DFT results

We ran PBEsol on GB diffusion of Ni in the Σ5 (210)[001] symmetric tilt GB of fcc Cu (remark: the same calculation in r2SCAN missed its lab check) and found that its relative stability of substitutional Ni (energy above the lowest-energy Ni state there) is 0.00 eV, its relative stability of the Ni_Cu–V_Cu pair (energy above the most stable Ni state there) is 0.46 eV and its energy of interstitial or interstitialcy Ni above the most favourable Ni configuration there is 0.31 eV. We ran RPBE on migration of Ni along a Σ3 [1-10](111) symmetric tilt grain boundary in fcc-Al (remark: the same calculation in r2SCAN missed its lab check) and found that its relative stability of substitutional Ni (energy above the lowest-energy Ni state there) is 0.00 eV, its relative stability of the Ni_Al–V_Al pair (energy above the most stable Ni state there) is 0.55 eV and its energy of interstitial or interstitialcy Ni above the most favourable Ni configuration there is 0.80 eV. We ran PBEsol on GB diffusion of Ni in the Σ5 (310)[001] symmetric tilt GB of fcc Ag (remark: the same calculation in r2SCAN missed its lab check) and found that its relative stability of substitutional Ni (energy above the lowest-energy Ni state there) is 0.25 eV, its relative stability of the Ni_Ag–V_Ag pair (energy above the most stable Ni state there) is 0.82 eV and its energy of interstitial or interstitialcy Ni above the most favourable Ni configuration there is 0.00 eV.